DFT results

r2SCAN meta-GGA gives CuGa2AsSe2 (space group I-4m2) (remark: may be too low, without LO-TO splitting) a frequency of the highest phonon mode of 285 1/cm.

r2SCAN meta-GGA predicts that HfNa₂O₇Si₂ (space group P1̄) has a frequency of the highest phonon mode of 1147 1/cm, a maximum longitudinal phonon frequency at the Gamma point of 1147 1/cm, an average phonon frequency of 427 1/cm, a Θ_D from the first moment of the phonon DOS of 818 K, a widest phononic band gap of 136 1/cm and an energy of zero-point lattice vibrations of 79.3 meV/atom.

r2SCAN+U predicts that bismuth manganese indium oxide (BiMnInO₆) (space group P3̄1c) has a frequency of the highest phonon mode of 679 1/cm, an average phonon frequency of 369 1/cm, a Θ_D from the first moment of the phonon DOS of 708 K, a widest phononic band gap of 57 1/cm, an energy of zero-point lattice vibrations of 68.6 meV/atom and a specific heat c_v at 298 K of 0.356 J g⁻¹ K⁻¹.

r2SCAN meta-GGA predicts that strontium rhodium fluoride (Sr₂RhF₇) (space group P2₁/c) has a frequency of the highest phonon mode of 574 1/cm, a maximum longitudinal phonon frequency at the Gamma point of 574 1/cm, an average phonon frequency of 258 1/cm, a Θ_D from the first moment of the phonon DOS of 495 K, a widest phononic band gap of 52 1/cm and an energy of zero-point lattice vibrations of 48.0 meV/atom.

r2SCAN meta-GGA gives strontium tungsten oxide (Sr₃W₂O₉) (space group C2/c) a frequency of the highest phonon mode of 897 1/cm, a maximum longitudinal phonon frequency at the Gamma point of 897 1/cm, an average phonon frequency of 334 1/cm, a Θ_D from the first moment of the phonon DOS of 641 K, a widest phononic band gap of 87 1/cm and an energy of zero-point lattice vibrations of 62.2 meV/atom.

r2SCAN meta-GGA predicts that NaYP2O7 (space group P21) has a frequency of the highest phonon mode of 1243 1/cm, a maximum longitudinal phonon frequency at the Gamma point of 1242 1/cm, an average phonon frequency of 472 1/cm, a Θ_D from the first moment of the phonon DOS of 906 K, a widest phononic band gap of 158 1/cm and an energy of zero-point lattice vibrations of 87.8 meV/atom.

r2SCAN+rVV10 predicts that sodium lithium aluminum telluride (NaLiAl₂Te₄) (space group I4̄) has a frequency of the highest phonon mode of 358 1/cm, a maximum longitudinal phonon frequency at the Gamma point of 349 1/cm, an average phonon frequency of 168 1/cm, a Θ_D from the first moment of the phonon DOS of 323 K, a widest phononic band gap of 35 1/cm and an energy of zero-point lattice vibrations of 31.3 meV/atom.

r2SCAN meta-GGA predicts that indium gallium aluminum oxide (InGaAl₂O₆) (space group C2/c) has a frequency of the highest phonon mode of 915 1/cm, a maximum longitudinal phonon frequency at the Gamma point of 915 1/cm, an average phonon frequency of 426 1/cm, a Θ_D from the first moment of the phonon DOS of 817 K, a widest phononic band gap of 31 1/cm and an energy of zero-point lattice vibrations of 79.2 meV/atom.